[B3LYP-D4/C-PCM] first transition state for Ga–O bond cleavage in Ga(OH)F(H2O)-OGa(OH)2(H2O) (Ga2O3 cluster model) by HF in water, 3 further explicit waters, etchant at 1 mol/L, a path on which the metal first binds the new group; at this point: Ga-F forms and H transfer: interatomic distance r(Ga-O) for the bond to the departing group = 1.920 angstrom, magnitude of the imaginary wavenumber = 135 cm^-1, r(Ga–F, forming) = 2.439 angstrom, attack angle relative to the bond to the leaving group = 83 degrees